Computed values

transition-state theory on HSE06-D3(BJ)//r2SCAN+rVV10 with a ωB97M-V cluster correction gives the reaction GaCH3(g) + H* → GaH(CH3)* (insertion in a surface bond) at a surface Ge atom next to Si on 2×1-reconstructed silicon (001) surface passivated with hydrogen (2.36 nm² surface cell) (remark: not checked against measurements) a log10 surface reaction rate constant (s⁻¹, from the adsorbed state, 800 °C) of 6.7 and a log10 surface reaction rate constant (s⁻¹, from the adsorbed state, 1000 °C) of 7.6.
transition-state theory on HSE06-D3(BJ)//r2SCAN+rVV10 gives the reaction CH2CH(CH3)2* → H* + CH2C(CH3)2(g) (β-hydride elimination; the group's β H atom goes to a surface Si atom that is two bonds from its site) at the two atoms of one dimer (Si-CH2CH(CH3)2 and Si-H) on otherwise clean Si(001)-2×1 (2.36 nm² cell) (remark: not checked against measurements; a state with two lone dangling bonds may have a lower, spin-polarized form; the products lie above the transition state) a log k (base 10, s⁻¹), 400 °C of 3.2, a log k (base 10, s⁻¹), 600 °C of 5.6, a log k (base 10, s⁻¹), 800 °C of 7.1 and a log k (base 10, s⁻¹), 1000 °C of 8.1.
transition-state theory on ωB97M-V//r2SCAN+rVV10 gives the reaction O-H* + AlEt3 → O-AlEt2* + C2H6 (first ligand exchange) on α-cristobalite SiO2(101) with 4.9 single silanols per nm² (1.63 nm² cell) (remark: r2SCAN+rVV10 missed its lab check on barriers) a log10 k_ads→TS (k in s⁻¹) at 100 °C of 4.7, a log10 k_ads→TS (k in s⁻¹) at 200 °C of 6.4, a log10 k_ads→TS (k in s⁻¹) at 300 °C of 7.5 and a log10 k_ads→TS (k in s⁻¹) at 400 °C of 8.3.
transition-state theory on r2SCAN+rVV10 predicts that the reaction Bi (adatom) + As (top layer) → Bi (top layer) + As (adatom) (an adatom's exchange into the top layer) on clean AlAs(110) (1.36 nm² cell) (remark: not checked against measurements; a lower path may exist) has a log k (base 10, s⁻¹), 400 °C of -0.8, a log k (base 10, s⁻¹), 550 °C of 1.6 and a log k (base 10, s⁻¹), 700 °C of 3.3.
transition-state theory on rev-vdW-DF2//r2SCAN+rVV10 predicts that the reaction NH3(g) → NH2* + H* (dissociative adsorption; NH2 goes to the Al atom and H to the N atom) at two bonded surface atoms (bare Al and bare N) on clean AlN(10-10) surface (surface cell area 1.23 nm²) (remark: r2SCAN+rVV10 missed its lab check on barriers) has a log10 k_ads→TS (k in s⁻¹) at 1100 °C of 11.1, a log10 k_ads→TS (k in s⁻¹) at 1350 °C of 11.5 and a log10 k_ads→TS (k in s⁻¹) at 1600 °C of 11.7.
transition-state theory on rev-vdW-DF2//r2SCAN+rVV10 gives the reaction O-Hf(NMe2)3* → O-HfH(NMe2)2* + MeN=CH2 (β-hydride elimination; following O-H* + Hf(NMe2)4 → O-Hf(NMe2)3* + HNMe2; the grafted Hf is bonded to two O of the surface) on hydroxylated monoclinic HfO2(-111) with 2.3×10¹⁴ cm⁻² terminal and 2.3×10¹⁴ cm⁻² bridging OH groups (surface cell area 1.31 nm²) (remark: not checked against measurements; the products lie above the transition state; the saddle may be that of another motion) a log k (base 10, s⁻¹), 100 °C of -11.7, a log k (base 10, s⁻¹), 200 °C of -6.6, a log k (base 10, s⁻¹), 300 °C of -3.3 and a log k (base 10, s⁻¹), 400 °C of -0.9.
transition-state theory on HSE06-D3(BJ)//r2SCAN+rVV10 predicts that the etch step (*N)2(*NH)Si(OH) + HF(g) + HF(g) → (*N)2SiF(OH)···*NH2 + HF(g) (HF adding across the Si-N back bond (to *NH), with a second HF as the proton's relay) on β-Si3N4(0001) (OH: 6.0 nm⁻², NH: 6.0 nm⁻²) (1.50 nm² supercell) (remark: r2SCAN+rVV10 missed its lab check on barriers; a higher saddle may lie on the way; the products lie above the transition state; the surface is metastable, as it has a lower form) has a log10 of the elementary-step rate constant in s⁻¹ from the adsorbed state at T = 25 °C of -5.4, a log10 of the elementary-step rate constant in s⁻¹ from the adsorbed state at T = 250 °C of 2.0 and a log10 of the elementary-step rate constant in s⁻¹ from the adsorbed state at T = 600 °C of 5.9.
transition-state theory on HSE06-D3(BJ)//r2SCAN+rVV10 with a ωB97M-V cluster correction predicts that the reaction O-H* + WF6 → O-WF5* + HF (first ligand exchange) on Ge(100)-(2×1), with one OH and one H on each dimer, and every OH on the same side of the row (1.28 nm² cell) (remark: r2SCAN+rVV10 missed its lab check on barriers) has a log10 k_ads→TS (k in s⁻¹) at 300 °C of 6.1 and a log10 k_ads→TS (k in s⁻¹) at 400 °C of 7.1.